First-principles data

According to r2SCAN+rVV10, a gain peak (mostly the O-H stretch of OH bonded to Si) in the infrared difference spectrum (after less before, reacting groups only, field normal to the surface, 20 cm-1 line width) of the step O-HfCl3* + iPrOH → O-HfCl2(OiPr)* + HCl (earlier: HfCl4 binds at O-H and loses Cl as HCl) on α-cristobalite SiO₂(101) surface with 4.9 single silanol groups per nm² (1.6 nm² supercell) (remark: not checked against measurements; the product may have lower forms) has an infrared intensity gained (per cell, as that of one line of the same height) of 3.2 km/mol.